Compound & System & Functional & Remark & Result \\
\hline
neutral Se atom interacting with a neutral Lu atom in vacuum & lowest electronic state found, classical scattering by the repulsive part of the potential, by centre-of-mass energy & scalar-relativistic Hartree-Fock & not checked against measurements & σ$_m$ at 100 eV 4.86 Å²; σ$_m$ at 300 eV 3.04 Å²; σ$_m$ at 1000 eV 1.70 Å²; σ$_m$ at 3000 eV 0.950 Å² \\
gaseous ZrMe3 & name: trimethylzirconium & binary-encounter-Bethe (BEB) theory on Hartree-Fock orbitals with an ωB97M-V threshold & not checked against measurements; Hartree-Fock's electronic state may differ from DFT's & electron-impact ionization rate constant (Maxwellian EEDF, T$_e$ = 2 eV) 1.1e-15 m³/s; electron-impact ionization rate constant (Maxwellian EEDF, T$_e$ = 3 eV) 5.6e-15 m³/s; electron-impact ionization rate constant (Maxwellian EEDF, T$_e$ = 5 eV) 2.7e-14 m³/s; electron-impact ionization rate constant (Maxwellian EEDF, T$_e$ = 10 eV) 1.2e-13 m³/s \\
BOC(CH$_3$)(CHC(CH$_3$)(O))* → acac* + B* on the Ir(111) surface & acac: acetylacetonate & harmonic transition-state theory on r2SCAN+rVV10//rev-vdW-DF2 & the same calculation in rev-vdW-DF2 missed its lab check on barriers & log10(k$_1$/s⁻¹), forward step, T = 200 °C -4.6; log10(k$_1$/s⁻¹), forward step, T = 300 °C -1.3; log10(k$_1$/s⁻¹), forward step, T = 400 °C 0.9; log10 k$_b$ (s⁻¹ per site, unit coverages) at 300 °C 6.5 \\
α-quartz silica & $\mathrm{Cr_{Si}}$, charge 0, spin 1, about C2 symmetry, nucleus: O with 2 Si at 1.61 to 1.62 Å, 3.53 Å from the atom with the most spin, mean of 2 alike & PBEsol on HSE06 geometries & - & isotropic hyperfine interaction with the oxygen-17 nucleus -0.82 MHz; ¹⁷O anisotropic HFCC A$_{aniso}$ (A∥ = A$_{iso}$ + 2A_aniso) -0.30 MHz; ¹⁷O quadrupole coupling constant -5.16 MHz; Voronoi spin population of the atom 0.001 electrons \\
missing O atom near the interface of amorphous Al$_2$O$_3$ with amorphous In$_3$GaZn$_2$O$_8$ & 1.3 Å into the amorphous Al2O3 from interface 1 & HISS & one site in one model; one charge is only metastable; the same calculation in HSE06 missed its lab check & thermodynamic transition level ε(+1/0) relative to the valence band maximum of amorphous In$_3$GaZn$_2$O$_8$ 3.37 eV \\
a-In–Ga–Zn–O with cation ratio In:Ga:Zn = 5:1:6 & O atom (bonded to 3 In and 1 Zn; 2.68 Å from the defect) at interstitial H (charge -1; as H on metal; nearest metals In at 1.8 Å, Zn at 2.2 Å, Zn at 2.5 Å, Zn at 3.2 Å and In at 3.3 Å) & LAK on r2SCAN geometries & such values missed their lab check; a learned potential made the glass; usually not the lowest form at this charge & nuclear quadrupole coupling constant C_Q of ¹⁷O 2.09 MHz \\
single N-for-O substitution in an amorphous oxide with cation composition In:Ga:Zn = 1:4:1 & at an O site originally bonded to Ga at 1.82 Å, Ga at 1.83 Å, Zn at 2.02 Å, Fermi level at the conduction band minimum, against ½N2 and ½O2 & r2SCAN & a learned potential made the glass; not checked against measurements, and a related check on crystals missed; one site in one model; includes a lasting rearrangement of the glass & ΔE$_f$ (charge +1) 5.45 eV \\
W(110) (clean surface) & reaction CH3O3S* + H2O → MeSO3H + OH* at a full inhibitor layer of methanesulfonic acid (bound by MeSO3H → CH3SO3* + ½ H2; 6.1 per nm²), 1.48 nm² cell & r2SCAN+rVV10 & this method missed its lab check on layers' densities and losses & reaction energy before product desorption, relative to the separated reactants 0.38 eV; energy of the separated products relative to the separated reactants 0.71 eV; reaction energy for desorption of the gaseous product 0.33 eV \\